Calculated properties

Formula  Symmetry  Case  Method  Remark  Result
NbWMo2 (010)  Cmm2  4.5 Å thick film  DFT-PBE  -  electron work function 4.5 eV
rock-salt LiCl  Fm-3m  (110) surface, 3.6 Å film  DFT-PBEsol  -  γ_surf 0.3 J/m²
RuRhCoAl3 (010)  Amm2  10.3 Å thick film  DFT-PBEsol  -  electron work function 4.8 eV
TaMoN  P4/nmm  N-site C, 1/8 substitution  DFT-r2SCAN  -  cell length a 3.089 Å; lattice constant c 7.818 Å; average nearest-neighbor distance at the 6-coordinate dopant site 2.192 Å; relative change in volume per atom 0.382 %
Rb4MoSe4  P-43m  -  PET-OMat-S (machine-learned potential)  -  ν_VRH 0.280; longitudinal wave velocity of the polycrystalline aggregate 2.494 km/s; vt (polycrystal) 1.379 km/s; θD^el 135.6 K
bcc Fe  Im-3m  (110) surface, 5.9 Å film  DFT-PBEsol  doubtful  density of states within about 0.2 eV of the Fermi energy 1.174 states/eV per atom
InGaBP3  P3m1  -  PET-OMat-S (machine-learned potential)  -  arithmetic mean of the Voigt and Reuss shear moduli 37.50 GPa; Hill-averaged Young's modulus 97.32 GPa; stiffness matrix element C11 124.7 GPa; stiffness matrix element C12 47.65 GPa; stiffness matrix element C13 48.75 GPa; stiffness matrix element C33 196.3 GPa
Ge4SiC3  P3m1  -  DFT-PBE  -  V/N 14 Å^3/atom